First-principles data

## LaPbPd (10-10) surface (No. 189), film 6.7 angstroms in thickness
r2SCAN+rVV10 results
work function Φ: 3.0 eV

## Al6C3N2 (No. 166)
PBE0-1/3 results
theoretical maximum gap around the Fermi energy: 1.661 eV
theoretical ε(lowest unoccupied) − ε(highest occupied): 1.661 eV